Q: What does HSE06 give for Al2 Ga2 S5 Se1 (C2, no. 5) (biaxially strained by -0.75% in the (001) plane)?
A: The theoretical E_g is 2.05 eV.

Task: estimate the HSE06 result for F4 K2 O2 Te1 (I4/m, no. 87).
Answer: bulk modulus K 17 GPa

Q: What does PET-OMAD-S (machine-learned potential) give for As1 Bi1 Lu4 Sb2 (R-3m, no. 166) (R-3m ordered phase, 20% dissimilar pairs) (remark: doubtful: it relaxed to a cell whose proportions differ from the given one's by over 8%)?
A: The ΔE relative to the R-3m ordered structure (40% unlike pairs) is -0.234 meV/atom.

Task: estimate the PBEsol result for C2 Ga1 Ge1 Hf4 (P-6m2, no. 187).
Answer: theoretical E_g 0.00 eV

Task: estimate the r2SCAN result for Au1 Hf4 Pt3 (Pm, no. 6).
Answer: density of states within about 0.2 eV of the Fermi energy 0.450 states/eV per atom

Q: What does PBEsol give for Mg2SeTe (Cm) (Cm order)?
A: The hole eff. mass (directional harmonic avg.) is 0.532 m_0 and the E − E(P3m1 ordering) is -3.245 meV/atom.

Q: What does r2SCAN give for Ag1 O6 Pd1 Pt2 (Cmmm, no. 65) (biaxially strained by +0.8% in the (001) plane)?
A: The average volume per atom is 11.8 Å³ per atom.

Q: What does PET-OMat-S (machine-learned potential) give for MnCu5 (Amm2) (remark: not the ground state)?
A: The average volume per atom is 12.1 Å³ per atom.

Q: What does r2SCAN give for Hg3ZnS4 (Amm2)?
A: The average volume per atom is 24.4 Å³ per atom.

Task: estimate the r2SCAN result for MgTaPd6 (P4/mmm) (remark: without LO-TO splitting).
Answer: highest optical phonon frequency at Γ 246 1/cm

Task: estimate the PET-OMAD-S (machine-learned potential) result for C1 Ge10 Si1 (Cm, no. 8).
Answer: ΔE_f 0.19 eV per atom

Q: What does rev-vdW-DF2 give for Hf2 S1 Se5 V1 (Cm, no. 8)?
A: The average distance from the Hf site to its 6 nearest neighbors is 2.634 Å.

Q: What does r2SCAN give for RbKNaAgF6 (F-43m) (on the lattice of RbKNaCuF6)?
A: The mean nearest-neighbor separation is 2.221 Å and the average distance from the Ag site to its 6 nearest neighbors is 2.039 Å.

Task: estimate the PBEsol result for Ni3 Pd1 Sn3 (Cm, no. 8).
Answer: average volume per atom 16.3 Å³ per atom

Q: What does vdW-DF3-opt1 give for Sc3RuIr2Al3 (P-62m) (-2.4% uniaxial strain along [0001])?
A: The average volume per atom is 16.3 Å³ per atom.

Task: estimate the optPBE-vdW result for Co1 Nb1 Ta1 (P4/nbm, no. 125) (remark: doubtful: it includes the strain energy of another functional's geometry).
Answer: ΔE_f -0.22 eV per atom

Q: What does PBEsol+D3(BJ) give for Cs1 F6 Sn1 Tl1 (P312, no. 149) (remark: doubtful: it relaxed to a cell whose proportions differ from the given one's by over 8%)?
A: The hole eff. mass (directional harmonic avg.) is 4.267 m_0.

Task: estimate the HSE06+BSE result for CH4N2Se (Pmc2_1, no. 26).
Answer: binding energy E_bind of the lowest momentum-direct exciton 1.029 eV, spectral position of the lowest-energy bright exciton 3.392 eV and n(589 nm) with excitonic effects 2.051

Task: estimate the SOGGA result for B1 Co2 Fe1 (Pnma, no. 62).
Answer: density of states within about 0.4 eV of the Fermi energy 0.935 states/eV per atom, electron spin polarization in an energy window around E_F -50.80 % and maximum spin magnetic moment on a single atom 2.292 μ_B

Task: estimate the PBEsol result for Cr1 Fe3 (P4/mmm, no. 123).
Answer: magnetization M 1.46 μ_B/atom

Task: estimate the TM result for Ca1 O6 P1 Pd1 (P312, no. 149) (-3.6% biaxial strain in (0001), no Poisson relaxation) (remark: doubtful: the average over energy may be far from the value at the Fermi level itself, and can even change the other way).
Answer: density of states within about 0.2 eV of the Fermi energy 0.663 states/eV per atom

Q: What does r2SCAN give for C2 Hf1 Ta1 (R-3m, no. 166) (biaxially strained by -2% in the (10-10) plane)?
A: The average volume per atom is 11.4 Å³ per atom.

Task: estimate the HSEsol+SOC result for NiCuGaAl (F-43m).
Answer: average volume per atom 12.1 Å³ per atom

Q: What does evGW0@r2SCAN give for B2 In1 N3 (P6_3/m, no. 176)?
A: The theoretical E_g is 3.35 eV.